First-principles data

According to DFT (PBE), Ag₂CeRu (space group P4/nmm) has a volumetric mass density of 9.61 g/cm³, a formation energy with respect to competing phases of 91 meV/atom, an atomization energy per atom of 4.13 eV atom⁻¹ and a DOS at the Fermi level of 1.08 per eV per atom.
At the DFT (r2SCAN) level, Na3BO3 (space group P21/m) shows a volumetric mass density of 2.37 g/cm³, a formation energy with respect to competing phases of 45 meV/atom and an atomization energy per atom of 4.66 eV atom⁻¹.
According to DFT (r2SCAN), AgF₆KPd (space group I4̄) has a volumetric mass density of 4.59 g/cm³, a formation energy with respect to competing phases of 35 meV/atom and an atomization energy per atom of 3.31 eV atom⁻¹.
At the DFT (r2SCAN) level, AgKO₂ (space group Pmmm) shows a volumetric mass density of 4.75 g/cm³, a formation energy with respect to competing phases of -46 meV/atom and an atomization energy per atom of 3.13 eV atom⁻¹.
At the r2SCAN+U level, Fe₅Na₃O₈ (space group P4̄) shows a volumetric mass density of 3.84 g/cm³ and a formation energy with respect to competing phases of 33 meV/atom.
According to r2SCAN+rVV10, HfTiSe4 (space group P-3m1) has a volumetric mass density of 6.33 g/cm³, a formation energy with respect to competing phases of 17 meV/atom and an atomization energy per atom of 5.14 eV atom⁻¹.
According to DFT (PBE), CsLuMgTe₃ (space group Cmcm) has a volumetric mass density of 5.18 g/cm³, a formation energy with respect to competing phases of -21 meV/atom and an atomization energy per atom of 3.47 eV atom⁻¹.
At the r2SCAN+rVV10 level, CsMn2SbO (space group I4mm) shows a volumetric mass density of 5.43 g/cm³, a formation energy with respect to competing phases of 215 meV/atom, an atomization energy per atom of 3.55 eV atom⁻¹ and a DOS at the Fermi level of 0.09 per eV per atom.